Crystal & Symmetry & Functional & Result \\
\hline
Sc2Mg2Cu2AgZn & P-4m2, #115 & DFT (r2SCAN) & Sc-site Vzz -0.31 ×10²¹ V/m²; asymmetry parameter η of the Sc EFG tensor 0.88; Sc quadrupolar coupling magnitude 1.65 MHz; highest NQR transition frequency for Sc 0.325 MHz; Mg-site Vzz -0.09 ×10²¹ V/m²; asymmetry parameter η of the Mg EFG tensor 0.97 \\
Sc3PSe2 & Immm, #71 & DFT (r2SCAN) & P-site Vzz 1.72 ×10²¹ V/m²; asymmetry parameter η of the P EFG tensor 0.09; Se-site Vzz -2.97 ×10²¹ V/m²; asymmetry parameter η of the Se EFG tensor 0.75 \\
Zr3CuAl3Ge2 & P-62m, #189 & DFT (r2SCAN) & Ge-site Vzz -5.43 ×10²¹ V/m²; asymmetry parameter η of the Ge EFG tensor 0.00; Ge quadrupolar coupling magnitude 25.7 MHz; highest NQR transition frequency for Ge 4.29 MHz \\
L12 NbRh3 & - & DFT (r2SCAN) & Nb-site Vzz 0.00 ×10²¹ V/m²; Rh-site Vzz -3.19 ×10²¹ V/m²; asymmetry parameter η of the Rh EFG tensor 0.00 \\
SrNi2Sn2 & P4/nmm & DFT (r2SCAN) & Sr-site Vzz 1.10 ×10²¹ V/m²; asymmetry parameter η of the Sr EFG tensor 0.00; Sr quadrupolar coupling magnitude 8.09 MHz; highest NQR transition frequency for Sr 1.35 MHz \\
USe2Cl & Cmcm & r2SCAN+rVV10 & Se-site Vzz 9.39 ×10²¹ V/m²; asymmetry parameter η of the Se EFG tensor 0.02; Cl-site Vzz -5.99 ×10²¹ V/m²; asymmetry parameter η of the Cl EFG tensor 0.23; Cl quadrupolar coupling magnitude 11.8 MHz; highest NQR transition frequency for Cl 5.97 MHz \\
Sr2MgNi4Ge3 & P-4m2, #115 & DFT (r2SCAN) & Sr-site Vzz 2.13 ×10²¹ V/m²; asymmetry parameter η of the Sr EFG tensor 0.53; Sr quadrupolar coupling magnitude 15.7 MHz; highest NQR transition frequency for Sr 2.55 MHz; Mg-site Vzz 0.74 ×10²¹ V/m²; asymmetry parameter η of the Mg EFG tensor 0.00 \\
V2Co3Si & P63/mmc & DFT (r2SCAN) & V-site Vzz -0.85 ×10²¹ V/m²; asymmetry parameter η of the V EFG tensor 0.00; V quadrupolar coupling magnitude 1.07 MHz; highest NQR transition frequency for V 0.230 MHz; Co-site Vzz 4.95 ×10²¹ V/m²; asymmetry parameter η of the Co EFG tensor 0.41 \\
Co2(TeO3)F2 & Pnma, #62 & r2SCAN+U & Co-site Vzz 9.44 ×10²¹ V/m²; asymmetry parameter η of the Co EFG tensor 0.46; Co quadrupolar coupling magnitude 95.9 MHz; highest NQR transition frequency for Co 20.1 MHz; Te-site Vzz -47.9 ×10²¹ V/m²; asymmetry parameter η of the Te EFG tensor 0.03 \\
Sc3PtAuIn3 & P-6, #174 & DFT (r2SCAN) & Sc-site Vzz 3.16 ×10²¹ V/m²; asymmetry parameter η of the Sc EFG tensor 0.46; Sc quadrupolar coupling magnitude 16.8 MHz; highest NQR transition frequency for Sc 3.52 MHz; In-site Vzz -9.13 ×10²¹ V/m²; asymmetry parameter η of the In EFG tensor 0.32 \\
SrRhCu2 & Pmmn & DFT (r2SCAN) & Sr-site Vzz -7.00 ×10²¹ V/m²; asymmetry parameter η of the Sr EFG tensor 0.35; Sr quadrupolar coupling magnitude 51.6 MHz; highest NQR transition frequency for Sr 8.51 MHz; Rh-site Vzz 2.05 ×10²¹ V/m²; asymmetry parameter η of the Rh EFG tensor 0.64 \\
Sr3YS4 & Cmmm & r2SCAN+rVV10 & Y-site Vzz 0.82 ×10²¹ V/m²; asymmetry parameter η of the Y EFG tensor 0.93 \\